Computed values

Crystal & Space group & Method & Remark & Enthalpy of mixing ΔH$_{mix}$ from the R3m end members In$_2$GaAlAs$_4$ and In$_2$GaAlSb$_4$ [meV atom⁻¹] \\
\hline
Al$_2$Ga$_2$In$_4$Sb$_5$As$_3$ & Pm, #6 & DFT (PBE) & doubtful: it includes the strain energy of another functional's geometry & 26.28 \\